First-principles data

We ran PBEsol on ordered MnS₀.₅Se₀.₅ (No. 166) (+4.5% biaxial strain in the (0001) plane, other dimensions held) and found that its largest spin moment on one atom is 4.045 μB, its energy relative to the unstrained cell is 34.00 meV/atom and its mean in-plane stress, positive in tension is 6.995 GPa.
We ran PBE+U on MnZrO₃ (No. 148) and found that its largest spin moment on one atom is 4.580 μB.
When Cs₂VPbCl₆ (No. 225) (on the lattice of Cs2VPbBr6) is calculated with revPBE, the largest spin moment on one atom is 2.930 μB.
When CuCrTiS₄ (No. 46) is calculated with BLYP, the largest spin moment on one atom is 2.800 μB.
We ran HSE06 on Nb₂TiVO₈ (No. 8) and found that its largest spin moment on one atom is 1.401 μB.
We ran PBE0 on NaV2O5 (Pmmn) (at 12 GPa) and found that its largest spin moment on one atom is 0.604 μB.
We ran PBE on Co₃AlB (No. 221) and found that its largest spin moment on one atom is 0.402 μB.
When Sr₃ZnV₂O₉ (No. 164) is calculated with PBE+U, the largest spin moment on one atom is 0.000 μB.
We ran PBE on Hf9W4Co (P63/mmc) and found that its largest spin moment on one atom is 0.000 μB.
We ran r2SCAN on MnI₃O₉ (No. 4) and found that its largest spin moment on one atom is 3.750 μB.
We ran rev-vdW-DF2 on Ru3HgC (Pm-3m) (-3% uniaxial strain along [110], other dimensions held) (remark: doubtful) and found that its largest spin moment on one atom is 0.000 μB.
When MnSnCl₆ (No. 146) (+3% biaxial strain in the (0001) plane) is calculated with LDA+U, the largest spin moment on one atom is 4.565 μB.
We ran r2SCAN on Ba₃ZnMnO₆ (No. 167) and found that its largest spin moment on one atom is 2.910 μB.
We ran PBEsol on Hf₂NbVO₈ (No. 35) (-3% uniaxial strain along [100], other dimensions held) and found that its largest spin moment on one atom is 1.655 μB, its energy relative to the unstrained cell is 17.34 meV/atom and its uniaxial stress, positive in tension is -15.91 GPa.
When Mg₂Mn₃O₈ (No. 12) is calculated with PBEsol, the largest spin moment on one atom is 2.411 μB.
When FeCoC₂ (No. 26) (on the lattice of FeCoB2) is calculated with PBE (remark: doubtful), the largest spin moment on one atom is 0.315 μB.